Within PBE, Ge₃Si₃N₈ (P6̄) ((0001) in-plane biaxial strain of +0.5%) is found to have a static εr of 9.2.
Within r2SCAN, cesium bismuth rhenium oxide (CsBiRe₂O₈) (P3̄m1) ((0001) in-plane biaxial strain of +3%) (remark: doubtful) is found to have a strain energy Es of 5.625 meV/atom.
Within HSE06@PBE, tin silicide (SnSi₃) (P4̄m2) is found to have a computed smallest direct gap of 1.006 eV.
Within PBEsol, MgCu2SnTe4 (I-4) (-0.5% uniaxial strain along [001]) is found to have a strain energy Es of 0.077 meV/atom and a σ (uniaxial, tension positive) of -0.153 GPa.